Computed values

A 2D sheet of InGaSe3 in P2_1/m (1 layer) was studied in rVV10, where its hole effective mass (harmonic mean over directions) equals 0.486 m₀.
NaAgC2 in P4/mmm was studied in PBEsol+D3, where its hole effective mass (harmonic mean over directions) equals 0.938 m₀.
Within DFT (LDA), BaSr3Bi2S in I4mm is found to have a hole effective mass (harmonic mean over directions) of 0.213 m₀.
Within DFT (LDA), lonsdaleite (carbon) is found to have a hole effective mass (harmonic mean over directions) of 0.460 m₀. When C (diamond, Fd-3m) is measured, the hole mass is 0.75 m_e (Hall effective mass).
HfMoO5 in Pm was studied in SCAN (remark: doubtful), where its hole effective mass (harmonic mean over directions) equals 2.741 m₀.
Na2LiRh3S6 in R-3 was studied in SOGGA, where its hole effective mass (harmonic mean over directions) equals 1.272 m₀, its VRH shear modulus G equals 37.79 GPa, its Young's modulus (Voigt–Reuss–Hill average) equals 97.19 GPa, its highest zone-center phonon frequency of the computed cell equals 357.4 cm-1, its ΔE_mix vs. P-3m1 LiRhS2 and P-3m1 NaRhS2 equals 14.87 meV atom⁻¹ and its Voigt-Reuss-Hill Poisson ratio ν_VRH equals 0.286.
InAlGaP2As in C2 was studied in r²SCAN+SOC, where its hole effective mass (harmonic mean over directions) equals 0.237 m₀ and its ΔE_mix vs. Imm2 InAl2P2As and Imm2 InGa2P2As equals 1.835 meV atom⁻¹.
Within MS1, Ca2SnTe3 in P-3m1 is found to have a hole effective mass (harmonic mean over directions) of 0.361 m₀.
Ge2SeTe in R3m was studied in vdW-DF-cx, where its hole effective mass (harmonic mean over directions) equals 0.311 m₀.
Within MS-PBEl, Ba4Te3Se in Im-3m is found to have a hole effective mass (harmonic mean over directions) of 0.314 m₀.
Within TM, InAlSe2 in P-1 is found to have a hole effective mass (harmonic mean over directions) of 0.328 m₀.
Hf2SiGeO8 in I-4m2 was studied in mBJ, where its hole effective mass (harmonic mean over directions) equals 3.362 m₀.
A 2D sheet of PbAt2 in P6_3mc (1 layer) was studied in mBEEF, where its hole effective mass (harmonic mean over directions) equals 1.021 m₀.
BaSrCa4P4 in C2/m was studied in DFT (LDA) (remark: doubtful), where its hole effective mass (harmonic mean over directions) equals 0.823 m₀.
CuAg3Cd2I8 in C2 was studied in GFN1-xTB (tight binding), where its hole effective mass (harmonic mean over directions) equals 0.896 m₀ and its ΔE_mix vs. I-42m Ag2CdI4 and I-42m Cu2CdI4 equals -2.761 meV atom⁻¹.
Within DFT (LDA), Be2Si2AsP3 in C2 is found to have a hole effective mass (harmonic mean over directions) of 0.272 m₀.
Within r²SCAN+rVV10, a 2D sheet of Ga4Se3S in C2/m (3 layers) is found to have a hole effective mass (harmonic mean over directions) of 5.382 m₀.
Sc2GaAlN4 in C2/m was studied in DFT-r2SCAN, where its hole effective mass (harmonic mean over directions) equals 0.614 m₀.
Within DFT (LDA), LaTlSSe in R3m is found to have a hole effective mass (harmonic mean over directions) of 0.399 m₀.
YSc4AlN6 in C2/m was studied in HISS, where its hole effective mass (harmonic mean over directions) equals 0.380 m₀.
Within WC, KAuCl2 in C2/m (remark: doubtful) is found to have a hole effective mass (harmonic mean over directions) of 1.992 m₀.
GeScGaTe4 in I-4 was studied in optB88-vdW (remark: doubtful: the gap is so narrow that the bands may be inverted), where its hole effective mass (harmonic mean over directions) equals 0.617 m₀.
Within SCAN, In3TaO4 in Imm2 (remark: doubtful) is found to have a hole effective mass (harmonic mean over directions) of 1.261 m₀.
Be2Zn2CdSSe4 in Imm2 was studied in DFT-PBEsol, where its hole effective mass (harmonic mean over directions) equals 0.646 m₀ and its ΔE_mix vs. Imm2 Be2Cd3SSe4 and Imm2 Be2Zn3SSe4 equals 6.270 meV atom⁻¹.